First-principles data

r2SCAN+rVV10 run on CdSbP (C2, no. 5) finished: 4d-projected electron count per Cd site in the occupied bands = 10, centre of gravity of the occupied Cd 4d states with respect to the top of the valence band = -8.82 eV, 5s-projected electron count per Sb site in the occupied bands = 1.8, centre of gravity of the occupied Sb 5s states with respect to the top of the valence band = -8.85 eV, 5p-projected electron count per Sb site in the occupied bands = 3.6, centre of gravity of the occupied Sb 5p states with respect to the top of the valence band = -2.62 eV